DFT results

Task: estimate the HSE06 hybrid DFT result for CrTiHf2N4 [Imma, orthorhombic].
Answer: total magnetic moment per atom 0.2 μB/atom

Task: estimate the r2SCAN meta-GGA result for MnAu6Ag2 [C2/m] (+2.4% biaxial strain in the (100) plane).
Answer: total magnetic moment per atom 0.5 μB/atom